First-principles data

[SCAN] PdCoB [Fmmm]: density of states within about 0.2 eV of the Fermi level = 0.338 states/eV per atom, spin polarisation near the Fermi level = -23.12 %, largest spin moment on one atom = 1.635 μB
[DFT (PBEsol)] IrRh2Co9 [P-62m], +1.5% biaxial strain in the (0001) plane (remark: doubtful: the average over energy may be far from the value at the Fermi level itself, and can even change the other way): density of states within about 0.4 eV of the Fermi level = 1.167 states/eV per atom
[PBE+U] LiFeWO4 [P4322]: largest spin moment on one atom = 3.700 μB
[DFT (PBEsol)] TiIn3O6 [R3]: bulk modulus = 152 GPa
[DFT-LDA] B-Nb2O5 [C2/c]: formation energy = -3.08 eV/atom; vs measured: Nb2O5 (phase not stated): formation enthalpy = -462.96 kcal/mol (298 K)
[MACE-MPA-0 (machine-learned potential)] Mg2GaAl3O8 [Cm], +1.5% uniaxial strain along [010]: volume = 10.4 Å³/atom
[DFT (PBE)] Co10NiCu [P3m1], +0.8% biaxial strain in the (0001) plane: lattice constant a = 2.522 Å, lattice constant c = 24.33 Å, density = 8.819 g/cm³, mean distance to the nearest neighbour = 2.466 Å, shortest distance from Ni to its first shell of neighbours = 2.497 Å, longest distance from Ni to its first shell of neighbours = 2.522 Å
[DFT (PBE)] KNaH2Te2 [Pm]: mean distance from the Te site to its first shell of neighbours = 1.688 Å